compound, symmetry, case, functional, remark, result
Pt adatom on single-layer 1T-PtSe2, -, -, transition-state theory on rev-vdW-DF2 with r²SCAN+rVV10's prefactor, "the same calculation in r2SCAN+rVV10 missed its lab check on barriers; only a scale, as the barrier is under 3 kT", jump rate per path along the easiest diffusion direction at 100 °C 8.9e+10 s⁻¹; jump rate per path along the easiest diffusion direction at 250 °C 1.9e+11 s⁻¹; jump rate per path along the easiest diffusion direction at 400 °C 2.9e+11 s⁻¹
substitutional C on the O site plus added H near the a-SiO2/a-InGaZnO4 heterointerface (interface model 2), -, 1.9 Å from interface 1 on the amorphous InGaZnO4 side, TASK, one site in one model; the glass itself may hold the carrier; the passivant doesn't stay bonded at the defect; includes a wider rearrangement of the stack; an unsure charge correction; its depth differs with its charge; the same calculation in HSE06 missed its lab check, +7/-1 CTL referenced to the VBM of amorphous InGaZnO4 1.91 eV
atomic Cl adsorbed on Si-terminated CoSi2(111) precovered with 2.7 Me-amd per nm², -, "1.49 nm² cell, Me-amd: N,N'-dimethylacetamidinate", rev-vdW-DF2, the layer rearranges into a lower form than its reference; the layer has a lower arrangement that the search missed, "shortest interfacial Cl–Si bond, adsorbate Cl to surface Si 2.22 Å"
"RuCp2 adsorbed on bare tetragonal SrTiO3(001), TiO2-ended", -, "coverage 0.83 per nm², intact", ωB97M-V//r²SCAN+rVV10, not checked against measurements; the real surface's reconstruction is left out, "E_slab+ads − E_slab − E_ads,free -1.02 eV"
4H-silicon carbide, P63mc, "complex of a nitrogen-on-carbon substitution and a chlorine-on-carbon substitution (NC–ClC), 4H polytype, charge +1, spin 1/2, on the hexagonal site of C and the hexagonal site of C, about C1 symmetry, nucleus: Si with 4 C at 1.88 to 1.90 Å and 1 Si at 2.64 Å, 2.64 Å from the atom with the most spin", r²SCAN on HSE06 geometries, the isotropic part lacks core polarization, ²⁹Si isotropic hf coupling (Axx + Ayy + Azz)/3 -19.1 MHz; axial component b of the ²⁹Si hyperfine tensor (A∥ = a + 2b) -1.37 MHz
"initially bare hexagonal La2O3(0001), after adsorbing 11.6 HCl per nm²", -, 1.20 nm² cell, r²SCAN+rVV10, "a rebuilt layer, which a real surface needn't reach", "mean net Bader charge before modification, lifted surface La atoms bonded to 4 added Cl atoms 2.09 e; final mean Bader charge on lifted surface La with 4 bonds to added Cl 2.19 e; average length on the unmodified surface of the back bonds to O that stay intact, for surface La later lifted and bonded to 4 added Cl 2.389 Å; mean d(La–O) of intact back bonds after modification (lifted surface La bearing 4 added Cl) 2.437 Å"
a Si vacancy near the interface of Al2O3 on 4H-SiC(0001), -, "5.9 Å into the 4H-SiC from interface 1, the Si face, (0001), of 4H-SiC against Al2O3, at a site bonded to 4 C", HSE06, one site in one model; the defect moves or rebonds away from this site, "net spin polarization N↑ − N↓ in charge state +1 1 μB; smallest C-C interatomic distance across the vacant site (charge state +1) 1.56 Å; peak single-atom spin from Hirshfeld population analysis, on C, in the +1 charge state 0.47 μB"
the reaction Ni(tmeda)Cl2* → Ni(tmeda)Cl* + Cl* on Ni/Si-terminated NiSi(111) precovered with 2.6 H per nm², -, "1.54 nm² cell, tmeda: tetramethylethylenediamine", rev-vdW-DF2, -, "dTS(Ni-Cl), breaking bond 3.23 Å; ν_imag of the transition state (magnitude, slab frozen) 43 cm⁻¹; net adsorbate charge at the transition state from Bader analysis -0.61 e; ZPE correction to Ea,fwd 0.00 eV"
attack by two HF(aq) on the SiN_x model cluster Si(NHSiH3)2(NH2)-NH2 with rupture of the Si–N bond, -, "with 3 extra water molecules treated explicitly, 1 mol L⁻¹ preassembled etchant, via an associative pathway", ωB97M-V/C-PCM//B3LYP-D4, this method missed its lab check; ωB97M-V's Si-N barriers are far below those from measured etch rates, Gibbs free energy barrier at 25 °C (largest rise from the reactants or any preceding minimum) 37.9 kJ/mol; log10 of the per-bond transition state theory rate in s⁻¹ at 25 °C with 1 M preformed etchant complex 6.2
gaseous AlCl(NCO), -, name: chloro(isocyanato)aluminium, binary-encounter-Bethe (BEB) theory on G0W0 levels//ωB97X-D3(BJ), not checked against measurements, total ionisation cross section σ_ion for 10 eV electrons 0.105 Å²; total ionisation cross section σ_ion for 12 eV electrons 0.383 Å²; total ionisation cross section σ_ion for 15 eV electrons 1.61 Å²; total ionisation cross section σ_ion for 20 eV electrons 4.01 Å²; total ionisation cross section σ_ion for 30 eV electrons 7.41 Å²; total ionisation cross section σ_ion for 50 eV electrons 10.2 Å²
nickel trialuminide (NiAl3), Pnma, "cementite-type structure, axes c < a < b, in tension along [001], other stresses relaxed", RPBE, -, true stress in tension at 1% strain 1.28 GPa; true stress in tension at 2.5% strain 2.87 GPa; true stress in tension at 5% strain 5.40 GPa; true stress in tension at 7.5% strain 7.42 GPa; true stress in tension at 10% strain 8.00 GPa; true stress in tension at 12.5% strain 8.56 GPa
reaction Rh(EtCp)(cod)* → Rh(cyclo[CCH2CH2CHCHCH2CH2CH])(EtCp)* + H* on Rh(211) precovered with 7.3 CO per nm², -, "1.78 nm² cell, cod: 1,5-cyclooctadiene", rev-vdW-DF2, this method missed its lab check on clean surfaces' barriers, "activation barrier relative to the adsorbed reactant 0.40 eV; Ea,app (from the gas-phase reactant) -1.65 eV; ΔETS relative to the clean surface (gas-phase reference for both) 1.12 eV"
cluster of 5 Mn atoms on a single layer of 1T-HfS2, -, "putative global minimum, unreacted with the surface", rev-vdW-DF2, the same calculation in r2SCAN+rVV10 missed its lab check; a cluster changed between flat and heaped in this method; the flat form isn't level, "energy gain per atom on clustering of isolated adatoms (positive if clustering is favorable) -0.23 eV; dissociation energy for loss of one atom as an isolated adatom 0.30 eV; average energy per atom needed to remove all atoms of the cluster from the surface to vacuum as free atoms 2.44 eV; fragmentation energy, N → 3 + 2 atoms, both fragments adsorbed 0.13 eV"
MgZn3Se4, P-43m, "Nb on Mg's site, an ordered alloy", r²SCAN, -, Nb–Se nearest-neighbour bond length for charge 0 2.57 Å; magnitude of the Nb displacement from its lattice site for defect charge 0 0.22 Å
the reaction Ru(hfac)2(CO)2* + O* → Ru(hfac)2(CO)* + CO2* on Ru(0001), -, hfac: hexafluoroacetylacetonate, rev-vdW-DF2, "this method missed its lab check; a lower path, on which other bonds change too, may exist", transition-state energy relative to the separately adsorbed reactants 1.94 eV
C substituting for Si close to the interface between SiO2 and 4H-SiC(11-20), -, "0.9 Å into 4H-SiC from interface 1, site bonded to 3 C + 1 O", HISS, one site in one model; shallow levels aren't counted, "lowest-formation-energy charge state with the Fermi level at the valence band edge of 4H-SiC 1 e; q(EF = EC), 4H-SiC -1 e"